Relaxed structures from a DFT study of interstitial N in Al2SbAs (P-4m2)

They can include metastable forms and reference structures, such as a clean host or a free molecule. Learned potentials proposed many of the starting structures, and made any amorphous part.

A periodic cell (Al24As12NSb12, charge -3), relaxed in DD-RSH-CAM with forces of up to 0.17 eV/Å left:
49
Lattice="-4.1789 -8.3578 -5.9181 4.1789 -8.3578 5.9181 -8.3578 4.1789 5.9181" pbc="T T T"
As -2.219 -10.569 -3.007
As -6.317 -6.313 -3.008
As -2.243 -6.173 -2.989
Al -1.608 -8.377 -1.944
Al -6.288 -4.197 -1.693
Al -2.161 -12.559 -1.603
Al -2.158 -4.167 -1.591
Al -6.287 -8.354 -1.507
Sb -8.419 -4.176 -0.252
Sb -3.975 -8.371 -0.202
Sb -4.253 -4.18 0.019
Sb -0.031 -4.21 -0.027
Sb -8.355 -8.122 0.119
Sb -0.039 -8.342 0.194
Al -0.077 -14.603 1.529
Al -4.222 -10.37 1.498
Al -4.172 -6.381 1.512
Al -0.028 -10.466 1.641
Al -4.215 -2.059 1.598
Al -0.088 -2.12 1.571
Al -0.037 -6.232 1.679
Al -8.372 -5.785 1.863
Al -8.388 -2.588 1.874
As -6.344 -10.428 2.849
As -2.143 -10.443 2.93
As -6.176 -6.39 2.937
N -8.374 -4.189 2.917
As -2.144 -6.254 2.987
As -2.144 -2.074 2.974
As -6.227 -1.936 2.974
Al -6.791 -4.174 3.987
Al -6.339 -12.521 4.158
Al -6.213 -8.413 4.32
Al 2.069 -8.356 4.281
Al -2.215 -8.365 4.352
Al -2.251 -4.167 4.361
Al -6.204 0.081 4.364
Sb -4.468 -4.167 5.773
Sb -0.036 -8.357 5.867
Sb -8.388 -8.319 5.867
Sb -0.091 -4.181 5.905
Sb -4.225 -8.589 6.041
Al -4.252 -6.29 7.339
Al -4.235 -2.053 7.343
Al -0.073 -6.274 7.492
As -2.197 -6.274 8.794
As -6.268 -6.281 8.869
As -6.256 -2.084 8.863
Sb -4.186 -4.191 11.797

A periodic cell (Al24As12NSb12, charge +2, net moment 1 μB), relaxed in DD-RSH-CAM with forces of up to 0.23 eV/Å left:
49
Lattice="-4.1789 -8.3578 -5.9181 4.1789 -8.3578 5.9181 -8.3578 4.1789 5.9181" pbc="T T T"
Sb -4.143 -8.324 -5.837
As -6.283 -6.249 -2.957
Al -6.119 -8.365 -1.656
Al -1.833 -8.367 -1.654
Al -6.239 -4.159 -1.617
Al -2.249 -12.45 -1.406
Al -2.04 -4.238 -1.436
Sb -8.248 -8.403 -0.074
Sb -3.967 -8.401 -0.075
Sb -8.336 -4.17 -0.024
Sb -4.198 -4.185 0.043
Sb -0.066 -12.503 0.089
Al -8.352 -6.302 1.535
Al -4.124 -6.346 1.517
Al -8.367 -2.048 1.544
Al -4.13 -2.023 1.534
Al -4.208 -10.439 1.573
Al 0.025 -14.605 1.689
Al 0.052 -10.443 1.719
Al 0.092 -6.251 1.689
Al 0.07 -2.075 1.652
As -6.256 -6.384 2.827
As -6.262 -1.996 2.837
As -2.118 -10.427 2.945
As -2.071 -6.29 2.895
As -2.059 -2.066 2.908
As -6.263 -10.419 3.012
As -10.354 -6.3 2.998
As -10.363 -2.063 3.008
As 2.06 -10.489 3.182
As 2.066 -6.178 3.177
Al -5.793 -4.187 3.771
Al -2.426 -4.176 4.182
Al -2.107 -8.33 4.277
Al -6.223 -0.014 4.333
Al -6.284 -12.522 4.356
Al -6.362 -8.329 4.368
Al 2.105 -8.328 4.453
N -4.194 -4.176 4.633
Sb -4.213 -8.29 5.873
Sb -0.054 -8.3 5.903
Sb -0.334 -4.153 5.913
Sb -7.843 -4.186 6.007
Sb -8.251 -0.006 5.993
Sb -4.873 -4.159 6.504
Al -0.028 -6.227 7.502
Al -4.241 -6.486 7.774
Al -4.239 -1.819 7.77
As -2.078 -6.258 8.933

A periodic cell (Al24As12NSb12, charge -1), relaxed in DD-RSH-CAM with forces of up to 0.20 eV/Å left:
49
Lattice="-4.1789 -8.3578 -5.9181 4.1789 -8.3578 5.9181 -8.3578 4.1789 5.9181" pbc="T T T"
Al -4.168 -6.752 -3.879
N -4.148 -8.347 -2.923
As -6.387 -6.158 -2.928
Al -5.766 -8.366 -1.866
Al -2.559 -8.346 -1.851
Al -2.07 -12.633 -1.61
Al -2.065 -4.058 -1.554
Al -6.296 -4.158 -1.528
Sb -8.112 -8.361 -0.167
Sb -0.251 -8.342 -0.15
Sb -0.002 -12.845 0.028
Sb -4.17 -12.505 -0.019
Sb -4.176 -4.209 0.026
Sb -8.397 -4.176 0.067
Sb -4.173 -8.347 0.243
Al -0.059 -10.505 1.506
Al -8.31 -6.381 1.541
Al -0.047 -6.194 1.512
Al -4.217 -2.116 1.605
Al -8.338 -2.047 1.622
Al -4.144 -10.479 1.659
Al -4.179 -6.237 1.714
Al 0.025 -1.582 2.027
As -6.272 -10.463 2.919
As -2.054 -10.468 3.001
As -10.304 -6.395 2.988
As -6.293 -6.259 3.017
As -2.052 -6.255 2.99
As -2.183 -2.204 2.971
As -6.279 -2.072 3.004
As -10.339 -1.924 3.022
Al 1.989 -8.348 4.143
Al -6.174 -12.559 4.207
Al -6.28 -8.401 4.316
Al -2.052 -8.354 4.314
Al -6.37 -4.169 4.377
Al -2.12 -4.201 4.36
Al -6.185 0.033 4.382
Sb -4.162 -8.363 5.886
Sb 0.04 -8.374 5.917
Sb -4.232 -4.184 5.925
Sb -8.317 0.304 5.95
Al -4.174 -2.02 7.416
Al -4.196 -6.277 7.491
Al -0.01 -6.245 7.463
As -6.33 -6.275 8.783
As -2.083 -6.307 8.821
As -6.304 -2.079 8.754
Sb -4.195 -4.208 11.53

A periodic cell (Al24As12NSb12, charge +1, net moment 2 μB), relaxed in DD-RSH-CAM with forces of up to 0.27 eV/Å left:
49
Lattice="-4.1789 -8.3578 -5.9181 4.1789 -8.3578 5.9181 -8.3578 4.1789 5.9181" pbc="T T T"
N -4.141 -8.316 -4.635
Al -4.133 -6.608 -3.962
As -2.036 -10.459 -2.836
As -6.295 -6.263 -2.829
As -1.982 -6.246 -2.803
Al -2.027 -12.601 -1.558
Al -6.292 -8.36 -1.502
Al -2.002 -8.367 -1.51
Al -6.278 -4.157 -1.523
Al -2.075 -4.142 -1.489
Sb -4.129 -12.557 0.011
Sb -4.142 -8.331 0.027
Sb 0.044 -12.866 0.082
Sb 0.059 -8.36 0.1
Sb -8.384 -8.34 0.058
Sb -8.39 -4.185 0.079
Sb -4.191 -4.177 0.081
Sb 0.021 -3.856 0.09
Al -0.004 -10.593 1.548
Al -0.032 -6.121 1.533
Al -4.084 -10.445 1.552
Al -8.344 -2.064 1.635
Al -8.365 -6.282 1.669
Al -4.182 -6.279 1.658
Al -4.159 -2.094 1.671
Al 0.03 -1.713 1.793
As -6.194 -10.438 2.873
As -2.043 -10.474 2.977
As -6.274 -6.3 3.019
As -2.058 -6.258 2.969
As -6.268 -2.079 3.011
As -2.091 -2.069 3.05
Al 1.867 -8.426 4.04
Al -5.994 -12.585 4.074
Al -6.255 -8.419 4.346
Al -2.013 -8.364 4.303
Al -6.268 -4.19 4.338
Al -2.046 -4.186 4.338
Al -6.285 0.015 4.367
Sb -8.34 -12.057 5.241
Sb -4.12 -8.393 5.886
Sb 0.075 -8.399 5.938
Sb -4.156 -4.19 5.905
Al -4.139 -6.297 7.453
Al 0.098 -6.292 7.49
Al -4.162 -2.107 7.481
As -6.252 -6.383 8.792
As -2.026 -6.353 8.792
As -6.289 -2.069 8.797

A periodic cell (Al24As12NSb12, charge +1), relaxed in DD-RSH-CAM with forces of up to 0.23 eV/Å left:
49
Lattice="-4.1789 -8.3578 -5.9181 4.1789 -8.3578 5.9181 -8.3578 4.1789 5.9181" pbc="T T T"
N -4.144 -8.329 -4.554
Al -4.131 -6.708 -3.776
As -2.025 -10.48 -2.857
As -6.335 -6.258 -2.82
Al -2.046 -12.644 -1.632
Al -6.309 -8.383 -1.506
Al -1.995 -8.378 -1.535
Al -6.286 -4.167 -1.498
Al -2.056 -4.109 -1.46
Sb -4.111 -12.576 -0.027
Sb -4.134 -8.316 -0.025
Sb -8.387 -8.329 0.054
Sb -8.388 -4.158 0.089
Sb -4.187 -4.158 0.079
Sb 0.018 -3.863 0.1
Al -4.066 -10.445 1.478
Al -0.043 -6.173 1.486
Al 0.029 -10.634 1.611
Al -8.356 -6.268 1.649
Al -4.172 -6.279 1.624
Al -8.326 -2.042 1.631
Al -4.167 -2.083 1.677
Al 0.029 -1.715 1.824
As -6.15 -10.42 2.793
As -2.057 -6.29 2.941
As -2.052 -10.514 2.954
As -6.264 -6.292 2.995
As -2.094 -2.095 3.047
As -6.271 -2.049 3.03
As -10.313 -2.033 3.133
Al 1.884 -8.332 4.125
Al -6.058 -12.459 4.155
Al -6.203 -8.435 4.275
Al -2.022 -8.382 4.293
Al -6.243 -4.187 4.329
Al -2.041 -4.216 4.321
Al -6.294 0.056 4.38
Sb -8.361 -11.924 5.376
Sb -8.296 -8.917 5.864
Sb -4.127 -8.374 5.885
Sb -4.137 -4.198 5.893
Sb 0.03 -8.386 5.956
Sb -8.295 -4.271 5.974
Al -4.137 -6.28 7.468
Al 0.031 -6.27 7.509
Al -4.149 -2.108 7.451
As -6.312 -2.085 8.716
As -6.232 -6.344 8.838
As -2.065 -6.263 8.861

A periodic cell (Al24As12NSb12, charge -2, atomic moments summing to 0.5 μB), relaxed in r2SCAN+rVV10:
49
Lattice="-4.1789 -8.3578 -5.9181 4.1789 -8.3578 5.9181 -8.3578 4.1789 5.9181" pbc="T T T"
As -2.179 -10.566 -2.96
As -6.266 -6.313 -2.996
As -2.2 -6.161 -2.948
Al -1.587 -8.37 -1.886
Al -6.215 -4.2 -1.69
Al -2.118 -12.56 -1.571
Al -6.221 -8.344 -1.51
Al -2.121 -4.162 -1.549
Sb -8.375 -4.179 -0.26
Sb -3.936 -8.368 -0.177
Sb -12.493 -4.192 -0.006
Sb -8.319 -8.101 0.096
Sb -4.218 -4.185 0.062
Sb 0.009 -8.347 0.233
Al -4.181 -10.37 1.513
Al -4.133 -6.387 1.545
Al -0.019 -14.596 1.553
Al -4.168 -2.055 1.627
Al -0.038 -2.121 1.603
Al 0.024 -10.473 1.67
Al 0.003 -6.236 1.712
Al -8.332 -5.774 1.956
Al -8.344 -2.582 1.966
As -2.101 -10.453 2.938
As -6.308 -10.433 2.857
As -6.131 -6.394 2.975
As -2.108 -6.253 3.014
N -8.327 -4.18 2.967
As -2.098 -2.077 3.002
As -6.174 -1.929 3.011
Al -6.731 -4.171 4.044
Al -6.326 -12.523 4.161
Al -6.205 -8.433 4.321
Al -2.144 -8.381 4.342
Al 2.121 -8.356 4.31
Al -2.205 -4.169 4.385
Al -6.2 0.1 4.374
Sb -4.434 -4.167 5.789
Sb 0.006 -8.361 5.888
Sb -8.341 -8.316 5.89
Sb -0.05 -4.176 5.926
Sb -8.35 -0.035 5.926
Sb -4.183 -8.609 6.012
Al -4.218 -6.303 7.397
Al -4.21 -2.038 7.399
Al -0.021 -6.274 7.504
As -2.148 -6.274 8.804
As -6.224 -6.285 8.905
As -6.219 -2.081 8.896
